Compound	Symmetry	System	Theory	Cell volume per atom [Å^3/atom]
Hf2Ti2AlN3	P-3m1	-	PBEsol	12.3
L21 MnNi2Ge	-	under an applied pressure of 5 GPa	PBEsol	11.4
Ba2Zn3As2O2	I4/mmm	(100) biaxial strain, ε = +3%	PBEsol+D3	19.0
PtCdPb	F-43m	-	RPBE	25.3
Ta2NbWO8	P-1	-	PBEsol	11.5
GaAl3O6	R3	-	MACE-MPA-0+D3(BJ) (machine-learned potential)	8.9
In4Ga4P5As3	Cm	-0.8% uniaxial strain along [010]	PBE	24.5
NiAuAg6In4	Cm	(010) biaxial strain, ε = +2%	PET-OMAD-S (machine-learned potential)	17.9
Hf3Ti2N5	R-3m	-1% [0001] uniaxial strain	PET-OMat-S (machine-learned potential)	10.9
Hg2SSe	P3m1	-	LAK	29.6
Sr2NbTiO6	P4/mmm	-0.8% [001] uniaxial strain	PBE	12.8
Ru2IrNi	Pmm2	-	PET-OMat-S (machine-learned potential)	13.3